PW6B95-D3(BJ)//ωB97X-D3(BJ) gives the gas-phase oxidative addition Rh(C2H4)(acac) + HF → RhH(C2H4)(acac)F (acac: acetylacetonate) (remark: the same calculation in ωB97M-V missed its lab check on activation energies) a ΔH‡(298 K) relative to separated reactants on the singlet surface of 13.1 kJ mol⁻¹.

ωB97M-V//ωB97X-D3(BJ) gives the homogeneous gas reaction in which BBr3 and SiH2Cl2 swap ligands to yield BHBr2 and SiHBrCl2 (remark: not checked against measurements) a ΔH‡(298 K) relative to separated reactants on the singlet surface of 80.5 kJ mol⁻¹.

ωB97M-V//ωB97X-D3(BJ) gives the gas-phase protolysis NiH(tmeda)Cl + H2 → NiH2(tmeda) + HCl (tmeda: tetramethylethylenediamine) (remark: this method missed its lab check on activation energies; the saddle lies below the separated products; a ground state's spin is unsure) a ΔH‡(298 K) relative to separated reactants on the singlet surface of 91.5 kJ mol⁻¹.

PW6B95-D3(BJ)//ωB97X-D3(BJ) (ωB97X-V for some structures) predicts that the gas-phase oxygen transfer MoCp(CO)(NO) + N2O → MoOCp(CO)(NO) + N2 (remark: the same calculation in ωB97M-V missed its lab check on activation energies; a far lower saddle may exist) has a ΔH‡(298 K) relative to separated reactants on the singlet surface of 2.8 kJ mol⁻¹.

r2SCAN-D4//ωB97X-D3(BJ) predicts that the gas-phase protolysis SiH(N(CH3)2)3 + HI → SiI(N(CH3)2)3 + H2 (remark: the same calculation in ωB97M-V missed its lab check on activation energies; a far lower saddle may exist) has a ΔH‡(298 K) relative to separated reactants on the singlet surface of 87.6 kJ mol⁻¹.

r2SCAN-D4//ωB97X-D3(BJ) gives the protolytic elimination of HCl from InH2Cl + H2 to form InH3 in the gas phase (remark: the same calculation in ωB97M-V missed its lab check on activation energies; the saddle lies below the separated products) a ΔH‡(298 K) relative to separated reactants on the singlet surface of 104.5 kJ mol⁻¹.

r2SCAN-D4//ωB97X-D3(BJ) predicts that the gas-phase reaction Ru(dmpd)2 + C6H5OH → Ru(OC6H5)(dmpd) + Hdmpd (second reactant: a molecular model of a phenolic hydroxyl; surface modeled: an oxidised carbon mask, or a resist; Hdmpd: 2,4-dimethyl-1,3-pentadiene, dmpd: 2,4-dimethylpentadienyl) (remark: not checked against measurements; the saddle lies below the separated products; part of the path wasn't followed, so the barrier may be higher) has a ΔH‡(298 K) relative to separated reactants on the singlet surface of 32.6 kJ mol⁻¹.

r2SCAN-D4//ωB97X-D3(BJ) predicts that the gas-phase protolysis Ni(CH2CHCH2)Cp + H2O2 → Ni(OOH)Cp + CH3CHCH2 (remark: the same calculation in ωB97M-V missed its lab check on activation energies; part of the path wasn't followed, so the barrier may be higher) has a ΔH‡(298 K) relative to separated reactants on the singlet surface of 38.4 kJ mol⁻¹.

ωB97M-V//ωB97X-D3(BJ) predicts that the gas-phase abstraction MoH2(EtCp)2 + CH3 → MoH2(cyclo[C(CH2CH2)CHCHCHCH])(EtCp) + CH4 (remark: this method missed its lab check on activation energies) has an enthalpy barrier at 298 K with respect to the free reactants on the doublet potential energy surface of 56.2 kJ mol⁻¹.

ωB97M-V//ωB97X-D3(BJ) gives the gas-phase abstraction Ti(CH3)2Cp2 + CH3 → Ti(CH2)(CH3)Cp2 + CH4 (remark: this method missed its lab check on activation energies) an enthalpy barrier at 298 K with respect to the free reactants on the doublet potential energy surface of 41.3 kJ mol⁻¹.

CCSD(T)//ωB97X-D3(BJ) predicts that the gas-phase oxygen atom transfer reaction CoCl2 + N2O → CoOCl2 + N2 (remark: the same calculation in ωB97M-V missed its lab check on activation energies; a large T1 diagnostic; a far lower saddle may exist; its basis overbinds saddles with such heavy atoms, so the barrier is probably too low) has an activation enthalpy ΔH‡ at 298 K (quartet pathway, relative to isolated reactants) of 126.1 kJ mol⁻¹.

PW6B95-D3(BJ)//ωB97X-D3(BJ) gives the formation of RhH(CH2CHCH2)F(CO) from Rh(CH2CHCH2)(CO) and HF by gas-phase oxidative addition (remark: the same calculation in ωB97M-V missed its lab check on activation energies) a ΔH‡(298 K) relative to separated reactants on the singlet surface of 41.1 kJ mol⁻¹.

ωB97M-V//ωB97X-D3(BJ) predicts that the homogeneous gas-phase addition reaction Rh(acac)(1,5-COD) + CH3OH → RhH(CH3O)(acac)(1,5-COD) (acac: acetylacetonate, cod: 1,5-cyclooctadiene) (remark: this method missed its lab check on activation energies) has a ΔH‡(298 K) relative to separated reactants on the singlet surface of 160.6 kJ mol⁻¹.

PW6B95-D3(BJ)//ωB97X-D3(BJ) gives the protolytic elimination of CH4 from Ta(CH3)3Cl2 + HCl to form Ta(CH3)2Cl3 in the gas phase (remark: the same calculation in ωB97M-V missed its lab check on activation energies) a ΔH‡(298 K) relative to separated reactants on the singlet surface of 27.6 kJ mol⁻¹.

PW6B95-D3(BJ)//ωB97X-D3(BJ) (ωB97X-V for some structures) predicts that the gas-phase ligand exchange ReCl5 + Zn(C2H5)2 → Re(C2H5)Cl4 + Zn(C2H5)Cl (remark: not checked against measurements; strong spin-orbit coupling is left out) has a Δ‡H at 298 K (triplet PES, referenced to separated reactants) of -24.3 kJ mol⁻¹.

r2SCAN-D4//ωB97X-D3(BJ) gives the gas-phase protolysis Sn(CH3)F3 + HF → SnF4 + CH4 (remark: the same calculation in ωB97M-V missed its lab check on activation energies) a ΔH‡(298 K) relative to separated reactants on the singlet surface of 93.0 kJ mol⁻¹.